{"compound": "α-cristobalite SiO2(101) with 4.9 OCH3 per nm²", "system": "surface C atom (bonded to 3 H, and to C of the adsorbate; 2.0 Å above the adsorbate-free surface's top heavy atom) beside reacted InMe3 (split into C2H6In (on O) and C2H6 (with CH3 from the slab, with no bond to the surface)), coverage 0.61 per nm²", "method": "r2SCAN ΔSCF on r2SCAN+rVV10 geometries", "remark": "its lab check passed, but had no case like this; other products may be lower", "core-level C 1s binding energy (from the vacuum level of the adsorbate-free surface, calibrated to one measured line) [eV]": 289.85}